a single Hf dopant replacing a host atom 4.2 Å under the Ru(0001) surface was studied in rev-vdW-DF2 (remark: this method missed its lab check on pure metals), where its substitution energy of Hf for Ru relative to bulk Hf and bulk Ru equals -0.55 eV.
substitutional Cu at the Si site 3.8 Å below the Co/Si-terminated CoSi2(110) surface was studied in rev-vdW-DF2 (remark: this method missed its lab check on pure metals), where its substitution energy of Cu for Si relative to bulk Cu and bulk Si equals 1.38 eV.
Within rev-vdW-DF2, substitutional N at the Si site 4.4 Å below the Co/Si-terminated CoSi(100) surface (remark: this method missed its lab check on pure metals; the clean slab may be magnetic) is found to have an energy change on replacing one silicon atom with nitrogen drawn from gaseous NH3 less 3/2 H2, the removed atom going to solid silicon of 4.27 eV.
the Al-terminated θ-CuAl2(001) surface with one Al atom at 4.7 Å depth replaced by Sb was studied in BEEF-vdW on rescaled rev-vdW-DF2 geometries (remark: the same calculation in rev-vdW-DF2 missed its lab check on pure metals), where its energy change on replacing one aluminum atom with antimony drawn from gaseous SbH3 less 3/2 H2, the removed atom going to solid aluminum equals -0.38 eV.
Within RPBE on r2SCAN geometries, Sn substituting for Ti in amorphous TiN (averaged over sites) (remark: not checked against measurements; a learned potential made the glass) is found to have an E_sub with μ_Sn and μ_Ti set to the bulk elements of 4.63 eV.
Mg in place of one Mo atom 5.0 Å below the Si-terminated tetragonal MoSi2(112) surface was studied in r2SCAN+rVV10 on rescaled rev-vdW-DF2 geometries (remark: the same calculation in rev-vdW-DF2 missed its lab check on pure metals), where its substitution energy of Mg for Mo relative to bulk Mg and bulk Mo equals 3.24 eV.
Cl in place of one Si atom 4.1 Å below the Si-terminated NbSi2(10-12) surface was studied in rev-vdW-DF2 (remark: this method missed its lab check on pure metals), where its formation energy of substitutional Cl on the Si site relative to HCl(g) − 1/2 H2(g) and Si(s) equals 2.63 eV.
Within BEEF-vdW on rescaled rev-vdW-DF2 geometries, a single P dopant replacing a host atom 0.7 Å under the Mo(111) surface (remark: the same calculation in rev-vdW-DF2 missed its lab check on pure metals) is found to have an energy change on replacing one molybdenum atom with phosphorus drawn from gaseous PH3 less 3/2 H2, the removed atom going to solid molybdenum of -1.58 eV and an E_segr from a like site at 5.2 Å depth to this site (negative if exothermic) of -1.78 eV.
Within rev-vdW-DF2, the ZrSi2(021) slab with one O atom substituted at the Zr site 4.6 Å below its Si-terminated surface (axes c < a < b, O relaxes off the site) (remark: this method missed its lab check on pure metals) is found to have an E_sub (O from H2O(g) − H2(g), Zr to Zr(s)) of 4.12 eV.
the PtSi(011) slab with one Mo atom substituted at the Pt site 1.0 Å below its Si-terminated surface (axis convention b < a < c) was studied in r2SCAN+rVV10 on rescaled rev-vdW-DF2 geometries (remark: the same calculation in rev-vdW-DF2 missed its lab check on pure metals), where its substitution energy of Mo for Pt relative to bulk Mo and bulk Pt equals 1.44 eV and its E_segr from a like site at 4.0 Å depth to this site (negative if exothermic) equals 0.50 eV.
Within r2SCAN+rVV10 on rescaled rev-vdW-DF2 geometries, a single Cu dopant replacing a host atom 4.6 Å under the Pt(111) surface (remark: the same calculation in rev-vdW-DF2 missed its lab check on pure metals) is found to have a substitution energy of Cu for Pt relative to bulk Cu and bulk Pt of -0.61 eV.
Within RPBE on rescaled rev-vdW-DF2 geometries, W in place of one Rh atom 1.8 Å below the Rh(100) surface (remark: the same calculation in rev-vdW-DF2 missed its lab check on pure metals) is found to have a substitution energy of W for Rh relative to bulk W and bulk Rh of -1.37 eV and an E_segr from a like site at 3.7 Å depth to this site (negative if exothermic) of -0.52 eV.
Within r2SCAN+rVV10 on rescaled rev-vdW-DF2 geometries, substitutional Sb at the Al site 2.7 Å below the Al-terminated γ-TiAl(110) surface ((hkl) based on the 4-atom cell) (remark: the same calculation in rev-vdW-DF2 missed its lab check on pure metals; the slab may have a lower magnetic state) is found to have an energy change on replacing one aluminum atom with antimony drawn from gaseous SbH3 less 3/2 H2, the removed atom going to solid aluminum of -1.13 eV and an E_segr from a like site at 5.5 Å depth to this site (negative if exothermic) of 0.05 eV.
Within r2SCAN+rVV10 on rescaled rev-vdW-DF2 geometries, Ge in place of one Ta atom 3.3 Å below the N-terminated ε-TaN(10-11) surface (remark: the same calculation in rev-vdW-DF2 missed its lab check on pure metals) is found to have a substitution energy of Ge for Ta relative to bulk Ge and bulk Ta of 4.34 eV.
a single Mg dopant replacing a host atom 4.6 Å under the Ta(110) surface was studied in RPBE on rescaled rev-vdW-DF2 geometries (remark: the same calculation in rev-vdW-DF2 missed its lab check on pure metals), where its substitution energy of Mg for Ta relative to bulk Mg and bulk Ta equals 1.02 eV.
Within BEEF-vdW on rescaled rev-vdW-DF2 geometries, a single Nb dopant replacing a host atom 4.4 Å under the W(110) surface (remark: the same calculation in rev-vdW-DF2 missed its lab check on pure metals) is found to have a substitution energy of Nb for W relative to bulk Nb and bulk W of -0.37 eV.
Within rev-vdW-DF2, the RuAl(100) slab with one F atom substituted at the Ru site 1.3 Å below its Al-terminated surface (fluorine relaxes away from the ideal site) (remark: this method missed its lab check on pure metals; metastable, as the impurity lies over 1 eV lower away from the site) is found to have a formation energy of substitutional F on the Ru site relative to HF(g) − 1/2 H2(g) and Ru(s) of 2.15 eV and an E_segr from a like site at 4.3 Å depth to this site (negative if exothermic) of 0.07 eV.
Within BEEF-vdW on rescaled rev-vdW-DF2 geometries, the Al3Ti(110) slab with one Ga atom substituted at the Ti site 1.3 Å below its Al-terminated surface (gallium relaxes away from the ideal site) (remark: the same calculation in rev-vdW-DF2 missed its lab check on pure metals) is found to have an energy change on replacing one titanium atom with gallium drawn from gaseous GaH3 less 3/2 H2, the removed atom going to solid titanium of 0.34 eV and an E_segr from a like site at 4.0 Å depth to this site (negative if exothermic) of -0.15 eV.
Within BEEF-vdW on rescaled rev-vdW-DF2 geometries, As-doped stepped Ir(211) (one dopant atom on the Ir site 2.2 Å below the surface) (remark: the same calculation in rev-vdW-DF2 missed its lab check on pure metals) is found to have an energy change on replacing one iridium atom with arsenic drawn from gaseous AsH3 less 3/2 H2, the removed atom going to solid iridium of 0.30 eV and an E_segr from a like site at 4.6 Å depth to this site (negative if exothermic) of -0.49 eV.
Within BEEF-vdW on rescaled rev-vdW-DF2 geometries, Ag-substituted Al3Ta(110) (Al-terminated, one Al → Ag, site depth 5.3 Å) (remark: the same calculation in rev-vdW-DF2 missed its lab check on pure metals) is found to have a substitution energy of Ag for Al relative to bulk Ag and bulk Al of 1.17 eV.
Within rev-vdW-DF2, substitutional Al at the Si site 3.4 Å below the Si/Ti-terminated TiSi(210) surface (axes b < c < a) (remark: this method missed its lab check on pure metals) is found to have a substitution energy of Al for Si relative to bulk Al and bulk Si of 1.03 eV and an E_segr from a like site at 5.0 Å depth to this site (negative if exothermic) of 0.09 eV.
Within r2SCAN+rVV10 on rescaled rev-vdW-DF2 geometries, one germanium atom incorporated substitutionally on the silicon sublattice of TiSi2 (C54 phase) 2.8 Å below the Si/Ti-terminated (131) surface (lattice constants ordered a < b < c) (remark: the same calculation in rev-vdW-DF2 missed its lab check on pure metals) is found to have a substitution energy of Ge for Si relative to bulk Ge and bulk Si of 0.33 eV and an E_segr from a like site at 4.6 Å depth to this site (negative if exothermic) of 0.07 eV.
substitutional Ta at the Sc site 4.9 Å below the Al/Sc-terminated Al3Sc(111) surface was studied in RPBE on rescaled rev-vdW-DF2 geometries (remark: the same calculation in rev-vdW-DF2 missed its lab check on pure metals), where its substitution energy of Ta for Sc relative to bulk Ta and bulk Sc equals 0.84 eV.
Within rev-vdW-DF2, one Zn atom in Cu(110) (substitutional site, top surface layer) (remark: this method missed its lab check on pure metals) is found to have a substitution energy of Zn for Cu relative to bulk Zn and bulk Cu of -0.56 eV and an E_segr from a like site at 3.7 Å depth to this site (negative if exothermic) of -0.35 eV.
Br in place of one Pd atom 3.9 Å below the Pd(100) surface was studied in RPBE on rescaled rev-vdW-DF2 geometries (remark: the same calculation in rev-vdW-DF2 missed its lab check on pure metals), where its formation energy of substitutional Br on the Pd site relative to HBr(g) − 1/2 H2(g) and Pd(s) equals 1.89 eV.
the IrSi(011) slab with one Br atom substituted at the Ir site 3.5 Å below its Si-terminated surface (axis convention b < a < c) was studied in r2SCAN+rVV10 on rescaled rev-vdW-DF2 geometries (remark: the same calculation in rev-vdW-DF2 missed its lab check on pure metals; a whole plane shifted sideways, so it may depend on the slab's size; metastable, as a structure with a displaced host atom lies lower), where its formation energy of substitutional Br on the Ir site relative to HBr(g) − 1/2 H2(g) and Ir(s) equals 4.45 eV.
substitutional B at the Si site 4.9 Å below the Ni/Si-terminated NiSi(111) surface (axis convention b < a < c) was studied in BEEF-vdW on rescaled rev-vdW-DF2 geometries (remark: the same calculation in rev-vdW-DF2 missed its lab check on pure metals), where its energy change on replacing one silicon atom with boron drawn from gaseous BH3 less 3/2 H2, the removed atom going to solid silicon equals 0.46 eV.
Ni substituting for one Co atom 4.0 Å beneath the (0001) surface of ferromagnetic Co was studied in RPBE on rescaled rev-vdW-DF2 geometries (remark: the same calculation in rev-vdW-DF2 missed its lab check on pure metals), where its substitution energy (Ni taken from ferromagnetic solid Ni, Co returned to ferromagnetic solid Co) equals -0.04 eV.
Pd substituting for Ti in amorphous TiN (averaged over sites) was studied in PBEsol on r2SCAN geometries (remark: not checked against measurements; a learned potential made the glass), where its E_sub with μ_Pd and μ_Ti set to the bulk elements equals 3.31 eV.
Within RPBE on rescaled rev-vdW-DF2 geometries, the TaSi2(10-12) slab with one Zn atom substituted at the Ta site 3.3 Å below its Si-terminated surface (remark: the same calculation in rev-vdW-DF2 missed its lab check on pure metals) is found to have a substitution energy of Zn for Ta relative to bulk Zn and bulk Ta of 3.10 eV and an E_segr from a like site at 4.2 Å depth to this site (negative if exothermic) of -0.50 eV.
Within RPBE on rescaled rev-vdW-DF2 geometries, substitutional F at a top-layer Al site of the Al/Rh-terminated RhAl(110) surface (fluorine relaxes away from the ideal site) (remark: the same calculation in rev-vdW-DF2 missed its lab check on pure metals; metastable, as the impurity lies over 1 eV lower away from the site) is found to have a formation energy of substitutional F on the Al site relative to HF(g) − 1/2 H2(g) and Al(s) of 2.81 eV and an E_segr from a like site at 4.3 Å depth to this site (negative if exothermic) of -2.38 eV.
As occupying a single Ru vacancy in CsCl-type RuSi, 2.2 Å below the mixed Ru–Si termination of the (110) surface was studied in rev-vdW-DF2 (remark: this method missed its lab check on pure metals; metastable, as a structure with a displaced host atom lies lower), where its energy change on replacing one ruthenium atom with arsenic drawn from gaseous AsH3 less 3/2 H2, the removed atom going to solid ruthenium equals 2.69 eV and its E_segr from a like site at 4.2 Å depth to this site (negative if exothermic) equals -0.76 eV.